Computed values

Within DFT (PBEsol), a 2D sheet of Hf2TiSe6 (+2% uniaxial strain in its plane, at right angles to a shortest lattice vector, other dimensions held) is found to have an electron affinity of 5.26 eV.

Within PBE0@PBE, a 2D sheet of GeS is found to have an electron affinity of 2.77 eV.

Within HSE06 hybrid DFT, a 2D sheet of MoSe2 is found to have an electron affinity of 3.83 eV.

Within HSE06@PBE, a sheet of WMo3S8 (+4.5% uniaxial strain along a shortest lattice vector, other dimensions held) is found to have an electron affinity of 4.22 eV.

A 2D sheet of Sb3GaSe4Te2 was studied in PBE0@PBE (remark: doubtful), where its electron affinity equals 4.31 eV.

A 2D sheet of Hf3S4Se2 (-0.75% biaxial strain in its plane) was studied in DFT (PBEsol), where its electron affinity equals 5.09 eV.

Within RPBE, a 2D sheet of SnTe (+1.5% uniaxial strain in its plane, at right angles to a shortest lattice vector, other dimensions held) (remark: doubtful: the k-points may have missed a band edge, or a crossing of bands) is found to have an electron affinity of 3.22 eV.

Within DFT (PBEsol), a 2D sheet of VSe2 (on the lattice of NbSe2) is found to have an electron affinity of 5.47 eV.

Within DFT (PBEsol), a 2D sheet of Hf2TiS6 (+1.5% biaxial strain in its plane) is found to have an electron affinity of 5.60 eV.

A sheet of W2SSe3 (+1% uniaxial strain in its plane, at right angles to a shortest lattice vector) was studied in r2SCAN meta-GGA (remark: doubtful), where its electron affinity equals 3.67 eV.

Within PBE0@PBE, a sheet of PbSeO3 (-1.5% biaxial strain in its plane) is found to have an electron affinity of 1.46 eV.

A 2D sheet of GeSb2S4 was studied in DFT-LDA (remark: doubtful), where its electron affinity equals 4.94 eV.

A 2D sheet of TlGaSSe was studied in PBEsol+D3(BJ) (remark: doubtful), where its electron affinity equals 5.15 eV.

Within HSE03, a 2D sheet of Sb2S3 is found to have an electron affinity of 4.19 eV.

Within HSE06@PBE, a sheet of HfZr3Se6S2 is found to have an electron affinity of 4.80 eV.

Within DFT (PBE), a 2D sheet of ordered Sn0.5Ge0.5Bi2Te4 is found to have an electron affinity of 4.34 eV.

A 2D sheet of Cd3Pb2SiCl18 (on the lattice of Zn3Pb2SiCl18) was studied in DFT (PBEsol), where its electron affinity equals 6.01 eV.

Within HSE06 hybrid DFT, a sheet of PbSb2Se2Te2 (remark: doubtful: the step to a band edge, which was taken from another method's bands, may not hold here) is found to have an electron affinity of 5.19 eV.

Within HSE03, a 2D sheet of GaSbSeTe2 (remark: doubtful) is found to have an electron affinity of 4.50 eV.

Within HSE06 hybrid DFT, a 2D sheet of SnSSe (remark: doubtful) is found to have an electron affinity of 5.13 eV.

Within rSCAN, a sheet of Bi2InSbTe6 (+0.5% biaxial strain in its plane) (remark: doubtful) is found to have an electron affinity of 4.64 eV.

Within MS2, a 2D sheet of ordered Sn0.5Ge0.5SSe (+2% uniaxial strain along a shortest lattice vector) is found to have an electron affinity of 5.64 eV.

A sheet of HfSSe was studied in DFT (PBEsol), where its electron affinity equals 5.22 eV.

Within RPBE+U, a 2D sheet of NiO8Cl2 (-0.5% biaxial strain in its plane) is found to have an electron affinity of 4.47 eV.

Within DFT (PBEsol), a 2D sheet of ordered Bi2S1.5Te1.5 (+1.6% biaxial strain in its plane) is found to have an electron affinity of 5.24 eV.

A 2D sheet of ordered In0.5Ga0.5Se was studied in HSE06+D3(BJ) (remark: doubtful), where its electron affinity equals 4.10 eV.

Within DFT (PBE), a sheet of BiSbSTe2 (+4.5% biaxial strain in its plane) (remark: doubtful) is found to have an electron affinity of 4.99 eV.

Within r2SCAN meta-GGA, a sheet of In6TeSSe4 (+0.8% uniaxial strain in its plane, at right angles to a shortest lattice vector) (remark: doubtful) is found to have an electron affinity of 4.21 eV.

Within HSE06 hybrid DFT, a 2D sheet of HfSn2Se6 is found to have an electron affinity of 5.53 eV.

Within DFT (PBEsol), a 2D sheet of Ge3S4Se2 (remark: doubtful) is found to have an electron affinity of 5.59 eV.

A 2D sheet of ordered InSe0.5S0.5 (+4% uniaxial strain in its plane, at right angles to a shortest lattice vector, other dimensions held) was studied in DFT (PBEsol), where its electron affinity equals 4.66 eV.

A sheet of Mo3S4Te2 (+0.8% uniaxial strain along a shortest lattice vector) was studied in PBE0@PBE (remark: doubtful), where its electron affinity equals 2.69 eV.